Calculations on NaGaSeS (space group Ima2) with r2SCAN+rVV10 yield a heat of formation of -1.04 eV/atom.

Calculations on NaOCN (sodium cyanate) (space group R3m) with HSE yield a theoretical bandgap of 5.96 eV.

Calculations on LaCuSi3 (space group I4mm) with LDA yield a heat of formation of -0.49 eV/atom.

With r²SCAN, we obtain for Ir6GeP2 (space group Immm) an average volume per atom of 14.7 Å^3/atom.

Calculations on Li2Hg2Zn (space group P4/m) with r2SCAN, from the optical spectrum yield an intraband plasma frequency of 7.00 eV.

With an independent-particle absorption spectrum (r2SCAN, shifted to HSE06's gap), we obtain for Hg3GeF6 (space group C2/m) (remark: by direct transitions alone, 0.31 eV above the indirect gap) a photon energy at which the absorption coefficient reaches 1 μm⁻¹ of 2.96 eV.

Calculations on CsPdTlAs2 (space group Cmcm) (temperature: 300) with Boltzmann equation in PET-OMAD, on a structure that the potential relaxed and DFT didn't yield a κC/(κP + κC) at 300 K (phonon BTE, ML potential) of 21 %, a four-phonon scattering rate normalized to the total rate for heat-carrying phonons at 300 K (BTE with MLP force constants) of 23 % and a cutoff MFP giving half of the total lattice thermal conductivity at 300 K by the BTE with a machine-learned force field of 5.6 nm.

With r²SCAN, we obtain for CsOs2B2 (space group I4/mmm) (wavelength: 633, thickness: 10) an a* (+ red, − green) of -3, a b* of -3, a chroma √(a*² + b*²) of 4, a total solar absorptance of a smooth, flat surface of 66 %, a luminous transmittance in daylight (10 nm film) of 57 % and a bandwidth of hyperbolic dispersion of 0.88 eV.

Calculations on HfTaPb5Te (space group P4/nmm) with r2SCAN+rVV10 yield a signed spin polarisation of the current (majority +, minority −) of 0.0 %, a root mean square Fermi velocity of 6.25 10⁵ m/s, a lowest Drude plasma frequency in any crystal direction of 1.27 eV, a product of bulk resistivity and electron mean free path of 18.4 10⁻¹⁶ Ω m², a best-axis resistivity scaling figure of merit ρ0 × λ of 12.8 10⁻¹⁶ Ω m² and a ρλ figure of merit along the least favorable axis of 156.6 10⁻¹⁶ Ω m².

Calculations on CaIn2N2 (space group P63/mmc) with r2SCAN, without spin-orbit coupling yield an electron effective mass m* of 0.14 m_0.

With r2SCAN+rVV10, we obtain for LaAcCl4F2 (space group P-6m2) a heat of formation of -3.42 eV/atom.

With PBEsol with the coupling to phonons, we obtain for ScTc2 (space group Fd-3m) a Sommerfeld coefficient of 14.89 mJ/(mol K²).

With AMSET without the carriers' screening of phonons (r2SCAN's bands fitted to HSE06's, with spin-orbit coupling), we obtain for LiSrP (space group P63/mmc) (temperature: 600, bands: hse06, carriers: electrons, doping: 19) a Seebeck coefficient calculated with AMSET at 600 K and an electron concentration of 10¹⁹ cm⁻³ of -418 μV K⁻¹.

With r2SCAN+rVV10, we obtain for CsGe4(SeH)3Se7 (space group R3) a magnetic moment of 0.00 μ_B/atom.

Calculations on Bi4Re2O13 (space group P-1) with r²SCAN yield an electronic part of the relative permittivity at the r²SCAN level of 4.52.

Calculations on In3VSe4 (space group I-43m) with GGA-PBE yield a volumetric mass density of 5.09 g/cc, a formation energy with respect to competing phases of 95 meV atom⁻¹ and a cohesive energy Ec of 3.32 eV/atom.

Calculations on K2ZrO3 (potassium zirconate) (space group Cmcm) with r²SCAN yield an electron effective mass m* of 0.54 m_0.

Calculations on ThBe2H2 (space group P-3m1) with r²SCAN yield an average volume per atom of 11.4 Å^3/atom.

Calculations on LuAl3O6 (space group R3) with r²SCAN yield a volumetric mass density of 6.14 g/cc, a formation energy with respect to competing phases of 112 meV atom⁻¹ and a cohesive energy Ec of 6.58 eV/atom.

With r²SCAN, we obtain for BaSr (space group Pm-3m) a smallest eigenvalue of the plasma frequency tensor of 2.33 eV, a total solar absorptance of a smooth, flat surface of 39 %, a localized surface plasmon resonance quality factor −ε1/ε2 at 633 nm of 1.14, a reflectivity R(λ = 633 nm) of 65 % and a light transmittance τv for a 10-nm-thick layer of 60 %.

With HSE, we obtain for TlAcTe2 (space group R3m) a theoretical bandgap of 1.90 eV.

With r2SCAN+rVV10, we obtain for MgZnSe2 (space group I-42d) a magnetic moment of 0.00 μ_B/atom.

With r2SCAN with independent particles and HSE06's gap, where absorption reaches 1 per μm, we obtain for CsLuF4 (space group Cmcm) (gap: HSE06, wavelength: 589, thickness: 500) (remark: by direct transitions alone, 0.23 eV above the indirect gap) a photon energy at which the absorption coefficient reaches 1 μm⁻¹ of 8.41 eV.

Calculations on Ti3C2As (space group P63/mmc) with r²SCAN yield a magnetic moment of 0.00 μ_B/atom.

Calculations on Hg2SnBr6 (space group P-1) with r²SCAN yield a high-frequency relative permittivity of 5.46.

Calculations on LiCaAg (space group Pnma) (wavelength: 350, thickness: 10) with GGA-PBEsol yield a polarised reflectance contrast ΔR at 350 nm of 10 points.

Calculations on InGeBr3 (space group R-3) with optB86b-vdW yield an average volume per atom of 33.0 Å^3/atom.

Calculations on K2Al2Sb2O7 (space group P-3m1) with HSE yield a theoretical direct band gap of 4.74 eV.

Calculations on YFe2SiC (space group Cmcm) with r²SCAN yield a theoretical bandgap of 0.00 eV. In experiments on it, the band gap is 0 eV (a metal, no gap).

With rev-vdW-DF2, we obtain for ThSiTe (space group I4/mmm) a magnetic moment of 0.00 μ_B/atom.

Calculations on PtGe2 (space group Fm-3m) with r²SCAN yield a total solar absorptance of a smooth, flat surface of 39 %, a localized surface plasmon resonance quality factor −ε1/ε2 at 300 nm of 0.11, a reflectivity R(λ = 300 nm) of 46 %, a luminous transmittance in daylight (10 nm film) of 20 %, a polarised reflectance contrast ΔR at 300 nm of 0 points and a second-highest principal plasma energy divided by the highest of 1.

With r²SCAN, we obtain for Ni5InP (space group P4/mmm) a heat of formation of -0.33 eV/atom.